* ordered Al0.5In0.5B5As6 (#8): PBEsol ΔH_mix relative to AlB5As6 (Pm) and InB5As6 (Pm) 1.605 meV per atom
* TlVO3 (R-3): PBEsol ΔE_f -1.5 eV per atom
* (001)-oriented η-AuSn4 surface (#68), film 6.7 angstroms in thickness: PBEsol (remark: doubtful: it includes the strain energy of another functional's geometry) surface energy 0.6 J/m2
* rutile-type IrO2, F at the O position, sublattice concentration 1/16: PBE density of states N(E) averaged over approximately E_F ± 0.4 eV 0.474 states/eV per atom